At the r²SCAN + Landauer transport level, fcc Cu Σ7 (111) twist boundary with N (interstitial, 0.86 solute atoms per nm²) (remark: this method missed its lab check on pure metals' clean boundaries; the solute changed the boundary's structure; may not be converged) shows an added area-specific resistance vs. the undoped boundary of 0.096 fΩ m², a RA of 0.199 fΩ m², a mean electron reflectance of 18.2 % and a G/A (Landauer) of 0.9133 ×10¹⁵ S/m².
At the PBEsol + Landauer transport level, Cu substituting for Al at the Σ5 (310)[001] symmetric tilt grain boundary in θ-CuAl2 (2.2 solute atoms per nm²) (remark: the same calculation in r2SCAN missed its lab check on pure metals' clean boundaries; may include another fault beside the boundary; may not be converged) shows an added area-specific resistance vs. the undoped boundary of 0.065 fΩ m², a RA of 0.512 fΩ m², a mean electron reflectance of 32.8 % and a G/A (Landauer) of 0.6415 ×10¹⁵ S/m².
At the PBEsol + Landauer transport level, Mg substituting for Si at the (131) twin boundary in C54 TiSi2 (2.74 solute atoms per nm², with a the shortest axis and c the longest) (remark: the same calculation in r2SCAN missed its lab check on pure metals' clean boundaries; may not be converged) shows an added area-specific resistance vs. the undoped boundary of -0.13 fΩ m², a RA of 1.79 fΩ m², a mean electron reflectance of 52.7 % and a G/A (Landauer) of 0.2945 ×10¹⁵ S/m².
At the LAK + Landauer transport level, Ta at the Σ9 (221)[1-10] symmetric tilt boundary in face-centred cubic Ir (substituting for Ir, 4.51 solute atoms per nm²) (remark: the same calculation in r2SCAN missed its lab check on pure metals' clean boundaries; may not be converged) shows an added area-specific resistance vs. the undoped boundary of 0.307 fΩ m², a RA of 0.982 fΩ m², a mean electron reflectance of 65.4 % and a G/A (Landauer) of 0.6661 ×10¹⁵ S/m².
At the PBEsol + SOC + Landauer transport level, Ti at the Σ9 (114)[1-10] symmetric tilt grain boundary in bcc W (substituting for W, 1.17 solute atoms per nm²) (remark: the same calculation in r2SCAN missed its lab check on pure metals' clean boundaries; may not be converged) shows an added area-specific resistance vs. the undoped boundary of -0.040 fΩ m², a RA of 1.55 fΩ m², a mean electron reflectance of 55.6 % and a G/A (Landauer) of 0.3583 ×10¹⁵ S/m².
According to r²SCAN + Landauer transport, Mo at the Σ3 (112)[1-10] symmetric tilt grain boundary in fcc Rh (substituting for Rh, 5.65 solute atoms per nm²) (remark: this method missed its lab check on pure metals' clean boundaries; the solute hardly binds there; the solute's site lies off the boundary plane; may not be converged) has an added area-specific resistance vs. the undoped boundary of 0.15 fΩ m², a RA of 0.518 fΩ m², a mean electron reflectance of 54.5 % and a G/A (Landauer) of 1.053 ×10¹⁵ S/m².
According to PBEsol + Landauer transport, L1₂ Al3Sc Σ3 (112)[1-10] symmetric tilt grain boundary with W replacing Al (0.61 solute atoms per nm²) (remark: the same calculation in r2SCAN missed its lab check on pure metals' clean boundaries; may not be converged) has an added area-specific resistance vs. the undoped boundary of -0.040 fΩ m², a RA of 1.70 fΩ m², a mean electron reflectance of 48.9 % and a G/A (Landauer) of 0.2880 ×10¹⁵ S/m².
At the PBEsol + Landauer transport level, Ni substituting for Ru at the Σ7 (321)[-111] symmetric tilt grain boundary in CsCl-type RuAl (3.0 solute atoms per nm²) (remark: the same calculation in r2SCAN missed its lab check on pure metals' clean boundaries; may not be converged) shows an added area-specific resistance vs. the undoped boundary of -0.2 fΩ m², a RA of 0.871 fΩ m², a mean electron reflectance of 54.4 % and a G/A (Landauer) of 0.6245 ×10¹⁵ S/m².
According to LAK + Landauer transport, the (21-31) twin in hcp Ru with Cl atoms at the boundary (substituting for Ru, 3.21 solute atoms per nm²) (remark: the same calculation in r2SCAN missed its lab check on pure metals' clean boundaries; may not be converged) has an added area-specific resistance vs. the undoped boundary of 0.197 fΩ m², a RA of 0.975 fΩ m², a mean electron reflectance of 59.6 % and a G/A (Landauer) of 0.6117 ×10¹⁵ S/m².
According to PBEsol + Landauer transport, Zn substituting for Ni at the Σ3 (111)[1-10] symmetric tilt grain boundary in CsCl-type NiAl (1.76 solute atoms per nm²) (remark: the same calculation in r2SCAN missed its lab check on pure metals' clean boundaries; may not be converged) has an added area-specific resistance vs. the undoped boundary of 0.038 fΩ m², a RA of 0.717 fΩ m², a mean electron reflectance of 43.7 % and a G/A (Landauer) of 0.6099 ×10¹⁵ S/m².